DFT results

[r2SCAN+rVV10] otherwise H-covered Ge(110), reaction NH3(g) → NH2* + H* (dissociative adsorption) at two bonded surface atoms (bare Ge and bare Ge), 1.36 nm² cell: R(N-Ge) in the transition-state geometry, new bond = 1.95 Å, R(H-Ge) in the transition-state geometry, new bond = 1.75 Å, d(N–H) at the TS (bond cleaved) = 1.55 Å, lower bound on the size of the imaginary frequency along the reaction coordinate at the TS = 1224 cm⁻¹